Within r²SCAN+rVV10, RuCp2 adsorbed on Si(111), with one Cl on each top Si atom (coverage 0.87 per nm², intact) (remark: the gap nearly closes, so it's sensitive to the cell and method) is found to have a shortest nonbonded distance from adsorbate Ru to surface Cl of 3.90 Å.